{"formula": "monoclinic HfO2", "sg": "P21/c", "case": "interstitial C, net spin 0 μB at charge +4 and 1 μB at charge +3, in a metastable form at charge +4", "xc": "HISS", "remark": "one charge is never the lowest (negative U); the host also self-traps holes; such barriers missed their lab check, and real ones can be far lower", "classical barrier to hole trapping by the defect in charge state +3, from configuration-coordinate curves [eV]": 0.05, "Marcus-theory energy barrier to hole capture, initial charge +3 [eV]": 0.05}